Calculated properties

Compound & Symmetry & Case & Theory & Remark & Calculated VBM–CBM gap [eV] \\
\hline
Ti₃Co₂Al₃ & P6̄2m, No. 189 & - & vdW-DF3-opt2 & - & 0.00 \\
Ca₂Al₂Te₅ & P3̄m1, No. 164 & (0001) in-plane biaxial strain of -1.6% & r²SCAN+D3(BJ) & - & 0.96 \\
CuInSn2O6 & R3 & -4.5% uniaxial strain along [0001] & HSE & doubtful & 0.42 \\
CoPt₄Ni₂Cu & P4mm, No. 99 & - & PBEsol+SOC & - & 0.00 \\